{"compound": "CdBe2Se3", "space_group": "Fdd2", "method": "r2SCAN's bands fitted to HSE06's (with spin-orbit coupling)", "band gap used in the calculation (HSE06 with spin-orbit coupling) [eV]": 3.27}
{"compound": "NaAlTe₂", "space_group": "No. 140", "method": "r2SCAN+rVV10", "lattice thermal conductivity along the most conductive direction at room temperature (BTE, r2SCAN) [W/mK]": 1.97}
{"compound": "NbTe₄", "space_group": "No. 124", "method": "r2SCAN+rVV10", "rigidity modulus [GPa]": 25, "Young's modulus [GPa]": 63}
{"compound": "Ge₂As₂Te₅", "space_group": "No. 164", "method": "rev-vdW-DF2", "atomic volume [Å3/atom]": 27.7}
{"compound": "CsNbCl₆", "space_group": "No. 15", "system": "wavelength: 330, thickness: 2000, diameter: 50, bias: 3, gap: HSE06, bands: semilocal", "method": "AMSET (on r2SCAN's bands)", "photodiode electron mobility μn [cm²/(V s)]": 0.6, "hole drift mobility in the photodiode [cm²/(V s)]": 0.3}
{"compound": "Cu₅FeO₈", "space_group": "No. 216", "method": "r2SCAN+U", "rigidity modulus [GPa]": 62, "Young's modulus [GPa]": 166}
{"compound": "Y₃Te₂", "space_group": "No. 62", "method": "r2SCAN meta-GGA", "current spin polarization P (majority minus minority) [%]": 0.00, "minimum plasma frequency over all directions [eV]": 1.38, "plasma frequency maximized over polarization directions [eV]": 2.54, "resistivity–mean free path product [10⁻¹⁶ Ω m²]": 47.3, "product of bulk resistivity and mean free path along the most favourable axis [10⁻¹⁶ Ω m²]": 26.8, "resistivity × electron MFP, worst axis [10⁻¹⁶ Ω m²]": 81.6}
{"compound": "La₃Au₄Si₄", "space_group": "No. 71", "method": "phonons alone in r2SCAN, at 300 K", "mean free path of conduction electrons at room temperature with the r2SCAN meta-GGA [nm]": 6.1}
{"compound": "Ta₄MoC₄", "space_group": "No. 156", "method": "r2SCAN, quasi-harmonic to first order", "mean linear thermal expansion coefficient at room temperature from r2SCAN [ppm/K]": 5.6, "r2SCAN average linear TEC in the range 300–1000 K [ppm/K]": 6.6, "thermodynamic Gruneisen parameter γth at room temperature from the r2SCAN meta-GGA": 1.89, "r2SCAN thermal pressure coefficient at room temperature [MPa/K]": 5.07}
{"compound": "Na₂Zn₂Al", "space_group": "No. 71", "method": "r2SCAN meta-GGA", "magnetization M [μ_B/atom]": 0.00}
{"compound": "GdPt₂Si₂", "space_group": "No. 129", "method": "r2SCAN+rVV10", "remark": "the magnetic order is undecided", "maximum atomic magnetic moment μ_max [Bohr magnetons]": 7.09, "μ0M [T]": 0.00, "absolute spin polarisation at the Fermi level [%]": 0.00, "energy gain of the FM state over the most stable alternative spin configuration [meV per magnetic atom]": -2}
{"compound": "LaRhO₃", "space_group": "No. 62", "method": "r2SCANh", "high-frequency dielectric constant": 7.22, "frequency of the lowest Γ-point optical mode [1/cm]": 83, "highest optical phonon frequency for q → 0 including the nonanalytic term [1/cm]": 648}
{"compound": "CaNb₂O(P₄O₁₃)(P₂O₇)", "space_group": "No. 12", "system": "(001) facet", "method": "r2SCAN meta-GGA", "remark": "may be polar", "surface energy per unit area [J/m2]": 0.86}
{"compound": "Gd₃CuO₆", "space_group": "No. 2", "system": "temperature: 300, grain: 50", "method": "Boltzmann equation in r2SCAN+U", "remark": "without scattering by spins", "average lattice thermal conductivity at room temperature from the Boltzmann transport equation with r2SCAN+U [W/mK]": 3.47, "lattice thermal conductivity along the least conductive direction at room temperature (BTE, r2SCAN+U) [W/mK]": 3.00, "lattice thermal conductivity anisotropy κ_max/κ_min at room temperature (r2SCAN+U, BTE)": 1.29, "average lattice thermal conductivity at room temperature for a grain size of 50 nm (r2SCAN+U) [W/mK]": 2.4}
{"compound": "Sn₂O₃", "space_group": "No. 14", "method": "HSE06 hybrid DFT", "calculated minimum direct band gap [eV]": 2.65, "calculated Eg^SOC [eV]": 2.62, "volumetric mass density [g/cm^3]": 6.18, "signed distance to the hull of all other phases (positive above) [meV/atom]": 10}
{"compound": "Nd2InNbO7", "space_group": "Imma", "method": "r2SCAN+rVV10", "rigidity modulus [GPa]": 87, "Young's modulus [GPa]": 225}